Computed values

Q: What does HSE06 give for a neutral Mo-on-Te antisite (next to 3 Mo) in WMoSe2Te2 in P3m1 (24-atom cell) (remark: doubtful: the step to a band edge, which was taken from another method's bands, may not hold here)?
A: The calculated max. energy gap near EF is 0.622 eV and the calculated energy gap between occupied and unoccupied states is 0.622 eV.

Task: estimate the PBEsol result for the (010) surface of Sb4Se3Te3 in C2/m (6.2 Å film).
Answer: calculated bandgap 0.00 eV
When bulk Sb2Se1.5Te1.5 (alloy) is measured, the optical gap is 0.09 eV (optical properties).

Q: What does r2SCAN give for S3Sb4Se3 in P21/m?
A: The conduction-band effective mass is 0.34 m₀.

Task: estimate the PBEsol result for a (11-20)-oriented surface of gallium aluminum phosphide (GaAlP2) in P3m1 (d_slab = 9.6 Å).
Answer: conduction band minimum below the vacuum level 4.03 eV

Task: estimate the PBEsol result for a sheet of ZrTiS6 (remark: doubtful).
Answer: IP 5.76 eV

Q: What does HSE06 give for a (11-20)-oriented surface of AlAsBSb in R3m (d_slab = 7.8 Å)?
A: The IP is 5.38 eV.

Task: estimate the PBEsol result for a (110)-oriented surface of α-Sn (film thickness: 6.9 Å, termination: H).
Answer: IP 4.63 eV

Task: estimate the vdW-DF2 result for the (11-20) surface of InGa2Al2P5 in R3m (3.9 Å film) (remark: doubtful: it includes the strain energy of another functional's geometry).
Answer: γ_surf 0.65 J m⁻²

Task: estimate the SevenNet-0+D3(BJ) (machine-learned potential) result for SSe2Te2Zn5 in R3m.
Answer: VRH shear modulus G 18.32 GPa, Young's modulus (Voigt–Reuss–Hill average) 49.94 GPa, C11 91.25 GPa, C12 50.11 GPa, C13 41.74 GPa and C33 97.74 GPa

Task: estimate the PBEsol result for TiGe3O8 in P3m1.
Answer: D_calc 2.509 g/cm³, average nearest-neighbor distance 1.731 angstrom, unit-cell parameter a 5.679 angstrom, cell length c 9.334 angstrom, mean bond length at the Ti site for 4-fold coordination 1.787 angstrom and mean bond length at the Ge site for 4-fold coordination 1.728 angstrom

Q: What does PET-OMat-S (machine-learned potential) give for a neutral Cu interstitial in ScAlN2 in P3m1 (36-atom cell, from the pure elements)?
A: The formation energy is 3.20 eV.

Q: What does r2SCAN give for a two-dimensional structure of Bi2S3Sb2SeTe2?
A: The conduction band minimum below the vacuum level is 4.86 eV.

Q: What does HSE06 give for P_Si (site 2 of 3) in 6H-CSi (substituted fraction x = 1/24)?
A: The calculated max. energy gap near EF is 2.568 eV and the calculated energy gap between occupied and unoccupied states is 0.000 eV.
Experimentally, undoped CSi (6H, P63mc) has a band gap of 3.03 eV (0 K, indirect).

Task: estimate the revPBE result for the (001) surface of K2PdF4 in I4/mmm (12.8 Å film) (remark: doubtful).
Answer: γ_surf 0.20 J m⁻²

Task: estimate the PET-OMat-S (machine-learned potential) result for a (010)-oriented surface of Fe-Co compound Fe3Co in Immm (d_slab = 7.9 Å).
Answer: γ_surf 2.43 J m⁻²

Q: What does MACE-MPA-0+D3(BJ) (machine-learned potential) give for half-Heusler BiNiY?
A: The ΔHf is -0.72 eV per atom.